Computed values

Q: What does harmonic transition-state theory on rev-vdW-DF2 give for the reaction CH3C(CH2)C(CH3)CH3* → dmbd* + H* on Ru(10-15) (dmbd: 2,3-dimethylbutadiene) (remark: this method missed its lab check on barriers)?
A: The log10 k_fwd (s⁻¹) at 200 °C is 13.0, the log10 k_fwd (s⁻¹) at 300 °C is 13.0, the log10 k_fwd (s⁻¹) at 400 °C is 13.0 and the log10 k_b (s⁻¹ per site, unit coverages) at 300 °C is 6.9.